First-principles data

MoIr2Rh4Ga [P4/mmm] was studied in PET-MAD-S 1.6 (machine-learned potential), where its θD from elastic constants equals 411.6 K.
Within DFT-PBEsol, Ni8SnAs2 [P-1] is found to have a θD from elastic constants of 329.2 K.
TaPt2Pd [Pmmn] was studied in DFT-PBEsol, where its θD from elastic constants equals 318.2 K.
Within DFT-PBEsol, KLuO2 [P63/mmc] is found to have a θD from elastic constants of 385.9 K.